Simulation summary

compound	symmetry	method	result
cubic InTlCs2Br6	No. 225	r2SCAN+rVV10 shifted to the HSE06 gap	refractive index at long wavelengths 1.96; electronic permittivity 3.84; refractive index at 589 nm 2.09; onset of direct absorption at 1 per μm 3.05 eV; calculated onset above band gap 0.79 eV; onset of direct absorption at 10 per μm 3.05 eV
monoclinic AlFeY2O6	No. 14	r2SCAN+U	shear modulus 106 GPa; Young's modulus 271 GPa; Poisson ratio 0.28; density 5.50 g/cm³; hydrostatic bulk modulus 203 GPa; universal anisotropy index 0.15
Fr2NaSbBr6	Fm-3m	r2SCAN+rVV10	distance to the next valence band 0.72 eV
Hf2FeSi2	P4/mbm	r2SCAN meta-GGA	interband ε2 (3 eV) 14; interband ε2 (5 eV) 12